Simulation summary

Q: What does PET-OMat-S (machine-learned potential) give for LaRhPdSbAs (space group P4/nmm) (remark: without LO-TO splitting)?
A: The highest Γ-point phonon frequency is 244 cm-1.

Q: What does CHGNet 0.3.0 (machine-learned potential) give for RbCrTe2O8 (space group P-3) (remark: without LO-TO splitting)?
A: The highest Γ-point phonon frequency is 774 cm-1.